DFT results

Formula; Symmetry; System; Method; Remark; Conduction-band effective mass [m_0]
InSbS; C2/m; -; optB86b-vdW; -; 0.17
CoCl3; C2/m; isolated sheet, 2 layers thick; DFT-HSE06; doubtful; 5.69
SnGe3Se4S4; P1; -; rev-vdW-DF2; -; 0.55
Ba3MgGe2; Ibam; -; r²SCAN+D3(BJ); doubtful: the gap is so narrow that the bands may be inverted; 0.23
Sc2BiSbO8; Cmmm; -; HISS; -; 0.36
AuInTe2; I-42m; -; optPBE-vdW; -; 0.25
BaSeS; Cc; -; DFT-PBEsol; -; 0.27
HgIn2PbICl3; Cm; -; DFT-r2SCAN; -; 0.41
CuBi3O6; P2/m; -; DFT-PBEsol; doubtful: two programs disagree under PBEsol; 1.36
Na4GaI5; C2/m; -; DFT-r2SCAN; doubtful; 0.57
NiCl2; P63mc; isolated sheet, 3 layers thick; TASK; doubtful; 1.60
BiSbSeTe2; R-3m; isolated sheet, 2 layers thick; rev-vdW-DF2; -; 0.08
Zr3GeO8; P-43m; -; DFT-HSE06; -; 2.14
ordered GaSe0.5S0.5; R3m; isolated sheet, 2 layers thick; rev-vdW-DF2; -; 0.18
MgPbTeSe; P-1; -; DFT-PBEsol; -; 0.25
SrScAgSe3; Cmcm; -; DFT-r2SCAN; -; 0.79